According to HSE, substitutional Ga on the Al site (6-fold site) in Pt₂Al₃ intermetallic (No. 164) (1 in 27) has a density of states within about 0.4 eV of the Fermi level of 0.158 states/eV per atom.